compound  space group  theory  result
CoUGe  No. 194  r²SCAN  absorption cross section per unit volume of a small sphere in water from 400 to 700 nm 12 μm²/μm³; absorption cross section per unit volume of a small sphere in water from 700 to 1350 nm 3.4 μm²/μm³
ZnCdO$_2$  No. 8  r²SCAN  stiffness matrix element C$_{11}$ 208 GPa; stiffness matrix element C$_{12}$ 85.9 GPa; stiffness matrix element C$_{13}$ 127 GPa; stiffness matrix element C$_{22}$ 202 GPa; stiffness matrix element C$_{23}$ 94.5 GPa; stiffness matrix element C$_{33}$ 196 GPa